With DFT (PBEsol), we obtain for AuThSi (P-6m2) a phonon-limited resistivity at 300 K of 91.7 μΩ cm.

Calculations on Tl14CaSr (P4/mmm) with DFT (PBEsol) yield a mean linear thermal expansion at 300 K in the full quasi-harmonic approximation by PBEsol of 46.2 10⁻⁶/K, a share of the other modes' expansion at 300 K that stiffening modes cancel, by PBEsol of 0.0 % and an adiabatic warming under pressure at 300 K by PBEsol of 19.5 K/GPa.

Calculations on Ga3CuAs2Se2 (P-4m2) with hybrid DFT (HSE06) yield a volume of 22.6 Å³/atom.

Calculations on Li2CuAl2 (I41/amd) with DFT (PBE) yield a net moment of 0.00 μB/atom.